## beta-trigermanium tetranitride, (0001) surface plane, 7.7 Å film
GGA-PBEsol results
theoretical direct band gap: 0.842 eV

## calcium monotelluride, film, in (110) orientation,, about 9 Å thick, with Cd for the outermost Ca
HSE results
theoretical direct band gap: 0.989 eV

## calcium diiodide (space group Pnnm, #58), (001) surface plane, 6.8 Å film
HSE06@PBE results
theoretical direct band gap: 4.511 eV

## Hg4ZnSe5 (space group R3m, #160), (11-20) surface plane, 4.4 Å film
revTPSS results
theoretical direct band gap: 1.415 eV

## WSeTe (space group P63mc, #186), 2D slab, 2 layers
DFT-LDA results
theoretical direct band gap: 0.737 eV

## Cs2GeCl6 (space group Fm-3m), (111) surface, 11.8 Å film
HSE results
theoretical direct band gap: 3.703 eV

## orthorhombic barium dibromide (space group Pnma, #62), (001) surface plane, 19.7 Å film
r²SCAN results
theoretical direct band gap: 4.936 eV

## fluorite strontium difluoride
MS2 results
theoretical direct band gap: 7.751 eV